DFT results

- B2FeMo (Pnma): DFT-PBEsol formation energy -0.41 eV/atom
- Cr4Ta5 (I4/mmm): DFT-PBEsol formation energy 0.03 eV/atom
- Al2Ta5Ti (P-4m2): hybrid DFT (HSE06) formation energy -0.16 eV/atom
- Pb4Se7Sn3 (R3m): DFT (r2SCAN) formation energy -0.56 eV/atom
- HfTe2 (P63mc): MS-PBEl (remark: doubtful: it includes the strain energy of another functional's geometry) formation energy -0.82 eV/atom
- BiLuO4 (P2/c): DFT (r2SCAN) formation energy -2.22 eV/atom
- Ba2MgO6S (Fm-3m): DFT-PBEsol formation energy -2.22 eV/atom
- Cu2S3SiTeZn (Cc): DFT-PBEsol formation energy -0.42 eV/atom
- CrN4RuTi2 (P-6m2): SevenNet-l3i5 (machine-learned potential) formation energy -0.74 eV/atom
- CuF6La (R-3m): SevenNet-0 (machine-learned potential) formation energy -2.65 eV/atom
- ordered In0.25Ga0.75P (P-4m2): MACE-MPA-0 (machine-learned potential) formation energy -0.37 eV/atom
- TaV5 (P-3m1): PET-OMat-S (machine-learned potential) formation energy 0.04 eV/atom
- SrSnTeO6 (P312): hybrid DFT (HSE06) formation energy -1.87 eV/atom
- CuAu2In2 (P-3m1): PET-OMat-S (machine-learned potential) formation energy -0.13 eV/atom
- Fe2NiPd (P4/nmm): DFT-PBEsol formation energy 0.00 eV/atom
- Fe2S3N (C2/m), C2/m order with 0% unlike pairs: hybrid DFT (HSE06) (remark: doubtful: it includes the strain energy of another functional's geometry) formation energy -0.03 eV/atom
- AgAl3CoIr (I4/mmm): PET-OMat-S (machine-learned potential) formation energy -0.53 eV/atom
- PdTe2O6F2 (P-3): N12 (remark: doubtful: it includes the strain energy of another functional's geometry) formation energy -0.79 eV/atom
- CsMg3CdP3 (Pmm2): DFT (r2SCAN) formation energy -0.69 eV/atom
- GePPt5 (P4/mmm): r²SCAN+rVV10 formation energy -0.30 eV/atom
- H6MgSr2 (P-3m1): DFT-PBEsol formation energy -0.49 eV/atom
- CrHf2MnZr2 (Cmcm): hybrid DFT (HSE06) (remark: doubtful: it relaxed to a cell whose proportions differ from the given one's by over 8%) formation energy 0.56 eV/atom
- NiW8 (I4/mmm): DFT (r2SCAN) formation energy 0.16 eV/atom
- CaCl6InPbTl (R3): hybrid DFT (HSE06) formation energy -1.51 eV/atom
- Ba3Bi2Li2NaSb (Ima2): SevenNet-l3i5 (machine-learned potential) formation energy -0.83 eV/atom
- Au2Cu9Ni3Pt (Cm): DFT-PBEsol formation energy 0.08 eV/atom
- Hg9Mg2S6Te6Zn (Cm): DFT-PBEsol formation energy -0.30 eV/atom
- BaBiPSr2 (P4/mmm): hybrid DFT (HSE06) (remark: doubtful: it includes the strain energy of another functional's geometry) formation energy -1.02 eV/atom
- PuRu3C (Pm-3m): DFT (LDA) formation energy -0.09 eV/atom
- CdCl3Li (Cmc21): PET-OMat-S (machine-learned potential) (remark: doubtful: it includes the strain energy of another functional's geometry) formation energy -1.52 eV/atom
- Al2NbNi2Rh3 (P3m1): PET-OMat-S (machine-learned potential) formation energy -0.46 eV/atom
- BiO4Sn (I-4m2): optB88-vdW formation energy -1.27 eV/atom